Computed values

DFT-PBEsol run on perovskite SrHfO3 supercell of 8 formula units with 2 Sr replaced by Na and 1 O removed, most favorable arrangement found, cell and ions relaxed, space group Pm, pseudo-cubic axes with a ≤ b ≤ c, monodomain fixed-strain response at 0 K (remark: the same calculation in r2SCAN+rVV10 missed its lab check) finished: lowest eigenvalue of ε(0) = 23.8, intermediate principal value of the static permittivity tensor = 29.2, highest principal value of the static permittivity tensor = 30.5
r2SCAN+rVV10 with PBEsol's Born charges and ε∞ run on SrZrO3 (perovskite, 8 f.u.) with 1 Al-for-Zr and 1 Ta-for-Zr substitutions, lowest-energy configuration found, zero stress, SG P-1, pseudocubic a ≤ b ≤ c, single-domain, 0 K, strain held fixed (remark: this method missed its lab check) finished: lowest eigenvalue of ε(0) = 31.1, intermediate principal value of the static permittivity tensor = 34.5, highest principal value of the static permittivity tensor = 63.7
r2SCAN+rVV10 with PBEsol's Born charges and ε∞ run on perovskite SrTiO3:Nd,Al (3 Nd_Sr + 3 Al_Ti per 8 f.u.), single stress-free SQS, space group P1, pseudocubic axes a ≤ b ≤ c, single-domain response at 0 K and constant strain (remark: this method missed its lab check; the cell is polar, so this may be a frozen ferroelectric's response; omits the quantum motion that keeps real SrTiO3 non-polar) finished: lowest eigenvalue of ε(0) = 41.7, intermediate principal value of the static permittivity tensor = 89.9, highest principal value of the static permittivity tensor = 116
r2SCAN+rVV10 with PBEsol's Born charges and ε∞ run on rock-salt MgO with 2 Ti for Mg and 2 Mg vacancies in 16 formula units, lowest arrangement found, stress-free, space group C2/m, pseudocubic axes a ≤ b ≤ c, single domain at 0 K and fixed strain (remark: this method missed its lab check; r2SCAN+rVV10 misses the rise in permittivity seen in real (Be,Mg)O films) finished: lowest eigenvalue of ε(0) = 10.6, intermediate principal value of the static permittivity tensor = 15.5, highest principal value of the static permittivity tensor = 19.0